O3-CoNaO2 (R-3m), uniaxial strain ∥ [1-100]: +1% | PET-OMat-S (machine-learned potential) | energy relative to the unstrained cell: 0.802 meV/atom | uniaxial stress, positive in tension: 2.667 GPa
SrGe3Te4 (Pm) | r2SCAN-L | median energy of the optical transitions: 2.481 eV
Al2LaSi2 (P-3m1) | PBEsol | volume: 21 Å³ per atom
AlGa4As5 (I-4), ε_biax = +1% in the (001) plane | GFN1-xTB (tight binding) | energy relative to the unstrained cell: 1.091 meV/atom | mean in-plane stress, positive in tension: 0.743 GPa
MoAg2Br6 (R-3), uniaxial strain ∥ [11-20]: -0.5% | r2SCAN+rVV10 | net magnetic moment: 0.2 μB per atom
Sr2NiO2Cl2 (I4/mmm), spins ferromagnetic | HSE06 (remark: doubtful: the run may have ended in a false, metastable or unconverged electronic or spin state) | largest spin moment on one atom: 0.009 μB
As2Se3 (C2/m), under an applied pressure of 1.5 GPa | r2SCAN+D3(BJ) | hole mass (harmonic mean over directions): 0.301 m_e
PbIn2CoO6 (R3) | PBEsol | density of states within about 0.2 eV of the Fermi level: 0.495 states/eV per atom | spin polarisation near the Fermi level: -90.84 % | largest spin moment on one atom: 2.596 μB
BiCr2IrO8 (Cmmm) | LDA (remark: doubtful: it includes the strain energy of another functional's geometry) | formation energy: -1.7 eV per atom
TaHf3N (Pm-3m) | PET-OMat-S (machine-learned potential) | volume: 18 Å³ per atom
MnP-type MoAs | r2SCAN | lattice constant a: 6.038 Å | lattice constant b: 3.380 Å | lattice constant c: 6.373 Å | density: 8.724 g/cm³ | mean distance to the nearest neighbour: 2.538 Å | shortest distance from As to its first shell of neighbours: 2.538 Å
Pb2CSn (Ama2) | MACE-MPA-0 (machine-learned potential) (remark: without LO-TO splitting) | highest zone-center phonon frequency: 464 cm⁻¹